First-principles data

RbK2CuF6 (P21/c) was studied in r2SCAN, where its electron effective mass mn* (density of states) equals 33 m0, its conduction band effective density of states Nc at 300 K equals 4.8e+21 per cm³, its energy distance to the next-lowest conduction band with the same spin orientation equals 0.00 eV, its effective hole mass for density of states calculations equals 35 m0, its valence-band effective DOS at 300 K equals 5.2e+21 per cm³ and its energy separation to the next valence band of the same spin equals 0.00 eV.